PBE gives a sheet of CrFeBr6 a highest spin magnetic moment among all atomic sites of 3.742 Bohr magnetons.
PBE gives FeNiO2 in C2/m (+2% biaxial strain in the (100) plane) a highest spin magnetic moment among all atomic sites of 3.350 Bohr magnetons, an E_strained − E_unstrained of 3.445 meV atom⁻¹ and an average of the two in-plane principal stresses (tension taken as positive) of 3.081 GPa.
rev-vdW-DF2 gives Sc2MnGeTe5 in P3m1 a highest spin magnetic moment among all atomic sites of 4.132 Bohr magnetons.
PBE predicts that Be15V6Mn8 in Fm-3m has a highest spin magnetic moment among all atomic sites of 1.270 Bohr magnetons.
PBE+U gives Sr2CoGaO5 in Fmmm a highest spin magnetic moment among all atomic sites of 2.940 Bohr magnetons.
HSEsol gives Bi2RuAlO6 in P4/mmm (at 8 GPa) a highest spin magnetic moment among all atomic sites of 0.705 Bohr magnetons.
PBE+U predicts that EuCu9Si4 in I4/mcm has a highest spin magnetic moment among all atomic sites of 6.700 Bohr magnetons.
r²SCAN predicts that CdMn3Se4 in P3m1 (+2.4% biaxial strain in the (0001) plane) has a highest spin magnetic moment among all atomic sites of 4.498 Bohr magnetons.